DFT results

BiTiNbO$_6$ (Pna2$_1$, no. 33)
functional: HSEsol
E$_{form}$: -2.56 eV atom⁻¹